1. a free-standing (110) film of 12 cation layers cut from monoclinic (P21/c) HfO2, bare: r2SCAN on r2SCAN+rVV10 geometries (remark: not checked against measurements) E<sub>surf</sub> (mean of both faces) 1.66 J m⁻², E − E(bulk monoclinic P21/c) 327.8 meV per cation, absolute vacuum-level difference between the two surfaces 0.00 eV
2. isolated slab with 4 metal-atom layers built from bulk ferroelectric Pca21 ZrO<sub>2</sub> in the (101) orientation, polar axis along c, 3 H<sub>2</sub>O adsorbed on each surface and 1 H⁺ transferred from the positive to the negative surface per 37 Å² cell: r2SCAN+rVV10 (remark: not checked against measurements) E<sub>surf</sub> (mean of both faces, relative to the crystal and free H2O at 0 K) -0.11 J m⁻², excess energy over the bulk monoclinic (P21/c) polymorph and free H<sub>2</sub>O molecules at 0 K -29.3 meV per cation, energy of the parent bulk crystal relative to the bulk monoclinic (P21/c) phase 34.8 meV per cation, E<sub>ads</sub>(H<sub>2</sub>O) per cell vs. the bare slab (negative = favourable) -9.626 eV
3. a free-standing (110) film of 8 cation layers cut from polar orthorhombic (Pca21) Hf0.5Zr0.5O2, polar axis c, Hf and Zr in alternate planes, with 3 NH3 taken up on each face per 37 Å² cell: PBEsol on r2SCAN+rVV10 geometries (remark: not checked against measurements) E<sub>surf</sub> (mean of both faces, relative to the crystal and free NH3 at 0 K) 0.19 J m⁻², excess energy over the bulk monoclinic (P21/c) polymorph and free NH<sub>3</sub> molecules at 0 K 109.6 meV per cation, energy of the parent bulk crystal relative to the bulk monoclinic (P21/c) phase 55.8 meV per cation, integral adsorption energy per NH<sub>3</sub>, starting from the uncovered film (negative for exothermic uptake) -1.075 eV
4. a free-standing (112) film of 6 cation layers cut from anatase (I41/amd) TiO2, at -2% biaxial strain, bare: r2SCAN+rVV10 (remark: not checked against measurements) E<sub>surf</sub> (mean of both faces, relative to the equally strained crystal) 1.26 J m⁻², absolute vacuum-level difference between the two surfaces 0.00 eV